Computed values

PBE predicts that rhombohedral Al₂GaLaO₆ (R3, #146) has a single-crystal elastic constant C13 of 89.52 GPa, a single-crystal elastic constant C33 of 306.5 GPa, a single-crystal elastic constant C44 of 64.41 GPa, a Voigt-Reuss-Hill Poisson ratio ν_VRH of 0.299, a longitudinal acoustic velocity (polycrystalline average) of 7.094 km/s and a transverse wave speed cT in a polycrystalline solid of 3.795 km/s.

PBEsol gives WN (P-6m2) (on the lattice of NbN) a single-crystal elastic constant C13 of 222.7 GPa, a single-crystal elastic constant C33 of 660.2 GPa and a single-crystal elastic constant C44 of 90.60 GPa.

PBE gives LiInS2 (P3m1) a single-crystal elastic constant C13 of 16.28 GPa, a single-crystal elastic constant C33 of 44.13 GPa and a single-crystal elastic constant C44 of 10.52 GPa.

PBE predicts that rhombohedral Ga₂BiLaO₆ (R3, #146) has a single-crystal elastic constant C13 of 61.97 GPa, a single-crystal elastic constant C33 of 184.9 GPa, a single-crystal elastic constant C44 of 58.23 GPa, a Voigt-Reuss-Hill Poisson ratio ν_VRH of 0.285, a longitudinal acoustic velocity (polycrystalline average) of 5.205 km/s and a transverse wave speed cT in a polycrystalline solid of 2.855 km/s.

optB88-vdW gives hexagonal tantalum phosphide (P-6m2, #187) a single-crystal elastic constant C13 of 147.9 GPa, a single-crystal elastic constant C33 of 416.1 GPa and a single-crystal elastic constant C44 of 191.7 GPa.

PBE predicts that rhombohedral ScInO₃ (R3c, #161) has a single-crystal elastic constant C13 of 106.1 GPa, a single-crystal elastic constant C33 of 221.2 GPa and a single-crystal elastic constant C44 of 67.48 GPa.

PBE gives trigonal Be₃HgS₄ (P3m1, #156) a single-crystal elastic constant C13 of 40.53 GPa, a single-crystal elastic constant C33 of 197.6 GPa, a single-crystal elastic constant C44 of 37.76 GPa, a Voigt-Reuss-Hill Poisson ratio ν_VRH of 0.261, a longitudinal acoustic velocity (polycrystalline average) of 5.570 km/s and a transverse wave speed cT in a polycrystalline solid of 3.169 km/s.

PBE+D3(BJ) gives trigonal ordered AlTe₀.₂₅Se₀.₂₅S₀.₅ (P3m1, #156) a single-crystal elastic constant C13 of 10.13 GPa, a single-crystal elastic constant C33 of 35.21 GPa and a single-crystal elastic constant C44 of 9.57 GPa.

LDA predicts that CuAu-I ordered InGaAs2 (P-4m2) (remark: doubtful) has a single-crystal elastic constant C13 of 52.19 GPa, a single-crystal elastic constant C33 of 99.92 GPa and a single-crystal elastic constant C44 of 44.32 GPa.

revPBE predicts that tetragonal ordered Ti₀.₅Zr₀.₅C (P4/mmm, #123) (in the unit cell of TiTaC₂) has a single-crystal elastic constant C13 of 141.8 GPa, a single-crystal elastic constant C33 of 661.7 GPa, a single-crystal elastic constant C44 of 174.3 GPa, a Voigt-Reuss-Hill Poisson ratio ν_VRH of 0.235, a longitudinal acoustic velocity (polycrystalline average) of 9.678 km/s and a transverse wave speed cT in a polycrystalline solid of 5.695 km/s.

PBEsol predicts that hexagonal ordered Hg₀.₅Zn₀.₅S (P6₃mc, #186) has a single-crystal elastic constant C13 of 47.86 GPa, a single-crystal elastic constant C33 of 128.5 GPa, a single-crystal elastic constant C44 of 19.64 GPa, a Voigt-Reuss-Hill Poisson ratio ν_VRH of 0.350, a longitudinal acoustic velocity (polycrystalline average) of 3.953 km/s and a transverse wave speed cT in a polycrystalline solid of 1.898 km/s.

PBEsol gives tetragonal In₂NAs (P-4m2, #115) a single-crystal elastic constant C13 of 69.67 GPa, a single-crystal elastic constant C33 of 104.5 GPa, a single-crystal elastic constant C44 of 33.88 GPa, a Voigt-Reuss-Hill Poisson ratio ν_VRH of 0.357, an empirical Vickers hardness estimate of 3.950 GPa and a longitudinal acoustic velocity (polycrystalline average) of 4.340 km/s.

PBE+D3(BJ) gives BiSbSe2Te (R3m) a single-crystal elastic constant C13 of 26.32 GPa, a single-crystal elastic constant C33 of 47.80 GPa and a single-crystal elastic constant C44 of 33.15 GPa.

PBE gives wurtzite aluminium phosphide (P6₃mc, #186) a single-crystal elastic constant C13 of 41.12 GPa, a single-crystal elastic constant C33 of 168.0 GPa and a single-crystal elastic constant C44 of 37.42 GPa.

PBEsol gives trigonal ordered Mg₀.₅Zn₀.₅Se (P3m1, #156) a single-crystal elastic constant C13 of 36.73 GPa, a single-crystal elastic constant C33 of 96.24 GPa and a single-crystal elastic constant C44 of 15.38 GPa.

PBEsol predicts that rhombohedral HgSbO₂ (R-3m, #166) (remark: doubtful: it relaxed to a cell whose proportions differ from the given one's by over 8%) has a single-crystal elastic constant C13 of 10.80 GPa, a single-crystal elastic constant C33 of 23.60 GPa, a single-crystal elastic constant C44 of 1.21 GPa and a Voigt-Reuss-Hill Poisson ratio ν_VRH of 0.379.

LDA predicts that MgZn2Se3 (P3m1) has a single-crystal elastic constant C13 of 47.51 GPa, a single-crystal elastic constant C33 of 117.0 GPa and a single-crystal elastic constant C44 of 13.99 GPa.

LDA gives Al3P2As (I-4m2) a single-crystal elastic constant C13 of 64.48 GPa, a single-crystal elastic constant C33 of 124.3 GPa, a single-crystal elastic constant C44 of 58.34 GPa, a Voigt-Reuss-Hill Poisson ratio ν_VRH of 0.275, an empirical Vickers hardness estimate of 6.775 GPa and a longitudinal acoustic velocity (polycrystalline average) of 7.078 km/s.

PBEsol predicts that 4H-gold has a single-crystal elastic constant C13 of 142.3 GPa, a single-crystal elastic constant C33 of 223.8 GPa and a single-crystal elastic constant C44 of 19.71 GPa.

PBE predicts that trigonal MgCd₂SeTe₂ (P3m1, #156) has a single-crystal elastic constant C13 of 25.21 GPa, a single-crystal elastic constant C33 of 64.08 GPa, a single-crystal elastic constant C44 of 12.14 GPa, a Voigt-Reuss-Hill Poisson ratio ν_VRH of 0.337, a longitudinal acoustic velocity (polycrystalline average) of 3.396 km/s and a transverse wave speed cT in a polycrystalline solid of 1.682 km/s.

PBEsol predicts that rhombohedral AlBi₂ScO₆ (R3, #146) has a single-crystal elastic constant C13 of 109.8 GPa, a single-crystal elastic constant C33 of 164.1 GPa, a single-crystal elastic constant C44 of 54.77 GPa, a Voigt-Reuss-Hill Poisson ratio ν_VRH of 0.339, a longitudinal acoustic velocity (polycrystalline average) of 5.480 km/s and a transverse wave speed cT in a polycrystalline solid of 2.704 km/s.

PBE gives rhombohedral AlInO₃ (R3c, #161) a single-crystal elastic constant C13 of 81.37 GPa, a single-crystal elastic constant C33 of 239.6 GPa, a single-crystal elastic constant C44 of 84.02 GPa, a Voigt-Reuss-Hill Poisson ratio ν_VRH of 0.263, a longitudinal acoustic velocity (polycrystalline average) of 7.006 km/s and a transverse wave speed cT in a polycrystalline solid of 3.974 km/s.

PBE predicts that trigonal ordered Cd₀.₅Zn₀.₅S (P3m1, #156) has a single-crystal elastic constant C13 of 39.32 GPa, a single-crystal elastic constant C33 of 111.0 GPa, a single-crystal elastic constant C44 of 19.44 GPa, a Voigt-Reuss-Hill Poisson ratio ν_VRH of 0.331, a longitudinal acoustic velocity (polycrystalline average) of 4.526 km/s and a transverse wave speed cT in a polycrystalline solid of 2.277 km/s.

PBEsol gives rhombohedral ordered Ga₀.₅Al₀.₅P₀.₅Sb₀.₅ (R3m, #160) a single-crystal elastic constant C13 of 33.34 GPa, a single-crystal elastic constant C33 of 133.8 GPa and a single-crystal elastic constant C44 of 31.92 GPa.